Simulation summary

| Crystal | System | Theory | Remark | Direct multiphonon electron capture cross-section at 300 K, charge state +1 [cm²] | Direct multiphonon electron capture cross-section at 150 K, charge state +1 [cm²] | Direct multiphonon electron capture cross-section at 450 K, charge state +1 [cm²] | Electron trapping coefficient at 300 K via direct multiphonon emission, trap charge state +1 prior to capture [cm³/s] | Local Arrhenius activation energy of the electron-capture cross-section σ_n at about 300 K, trap charge +1 before capture [eV] |
|---|---|---|---|---|---|---|---|---|
| zincblende silicon carbide | interstitial N atom, total magnetization (μB): 0 for q = +1, 1 for q = 0 | HSE06 + one-dimensional multiphonon theory | the spin is unsure; other routes probably dominate; such values missed their lab check badly, and real capture can be far faster | 2.4e-21 | 3.7e-21 | 2.3e-21 | 5e-14 | -0.01 |